Simulation summary

Crystal & Space group & Functional & Volume [Å³/atom] \\
\hline
KLu$_{2}$NbO$_{6}$ & C2/m, No. 12 & r²SCAN & 13.4 \\